Calculated properties

cubic Ta$_{3}$Pd (space group Pm-3n, cubic) | PET-OMAD-S (machine-learned potential) | min. optical phonon freq. at Γ (imag. as negative) 94.78 cm-1
rhombohedral ordered ScTe$_{0.5}$S$_{0.5}$ (space group R3m, rhombohedral), +2% biaxial strain in the (11-20) plane, other dimensions held | PET-OMat-S (machine-learned potential) | min. optical phonon freq. at Γ (imag. as negative) 125.1 cm-1
rhombohedral PdRuF$_{6}$ (space group R-3, rhombohedral), -0.5% biaxial strain in the (0001) plane | SevenNet-0 (machine-learned potential) | min. optical phonon freq. at Γ (imag. as negative) 110.8 cm-1
InAl3As3P (space group Pm) | r2SCAN meta-GGA | min. optical phonon freq. at Γ (imag. as negative) 54.19 cm-1
trigonal Cd$_{5}$HgS$_{4}$Te$_{2}$ (space group P3m1, trigonal) | DFT (PBEsol) | min. optical phonon freq. at Γ (imag. as negative) 18.87 cm-1
orthorhombic In$_{2}$Al$_{2}$NP$_{3}$ (space group Amm2, orthorhombic) | vdW-DF2 | min. optical phonon freq. at Γ (imag. as negative) 54.25 cm-1
orthorhombic NbPd$_{2}$ (space group Immm, orthorhombic) | PET-OMat-S (machine-learned potential) | min. optical phonon freq. at Γ (imag. as negative) 127.0 cm-1
tetragonal Ca$_{3}$BeN$_{2}$O (space group P4/mmm, tetragonal), on the lattice of Sr3BeN2O | DFT (PBEsol) | min. optical phonon freq. at Γ (imag. as negative) -52.68 cm-1
monoclinic Pb$_{4}$Cd$_{2}$S$_{3}$Se$_{3}$ (space group C2/m, monoclinic), +1.5% uniaxial strain along [010] | DFT (PBEsol) | min. optical phonon freq. at Γ (imag. as negative) -30.73 cm-1
La4In3Ga (space group R-3m) | r2SCAN meta-GGA | min. optical phonon freq. at Γ (imag. as negative) 51.32 cm-1
rhombohedral PbB$_{2}$HfS$_{6}$ (space group R-3, rhombohedral) | MACE-MPA-0 (machine-learned potential) | min. optical phonon freq. at Γ (imag. as negative) 37.29 cm-1
tetragonal ordered In$_{0.2}$Ga$_{0.8}$As (space group I-4m2, tetragonal) | r2SCAN+D4 | min. optical phonon freq. at Γ (imag. as negative) 51.36 cm-1
rhombohedral ordered InP$_{0.5}$As$_{0.5}$ (space group R3m, rhombohedral), +3% biaxial strain in the (0001) plane, other dimensions held | PET-OMat-S (machine-learned potential) | min. optical phonon freq. at Γ (imag. as negative) 39.53 cm-1
orthorhombic ZnSnAsSb (space group I2$_{1}$2$_{1}$2$_{1}$, orthorhombic) | DFT (PBEsol) | min. optical phonon freq. at Γ (imag. as negative) 49.24 cm-1 | average κ$_{L}$ at 300 K 9.020 W/(m K) | mean κ$_{lat}$ of the monoisotopic crystal at T = 300 K 9.184 W/(m K)
LiCuSc2Se4 (space group I-42m), +1.8% shear strain between [100] and [001] | DFT (PBEsol) | min. optical phonon freq. at Γ (imag. as negative) 50.24 cm-1 | orientationally averaged electronic relative permittivity ε$_{r}$,∞ 7.065 | long-wavelength index of refraction (isotropic average) 2.658
rhombohedral Ba$_{2}$PCl (space group R-3m, rhombohedral) | AM05 | min. optical phonon freq. at Γ (imag. as negative) 71.54 cm-1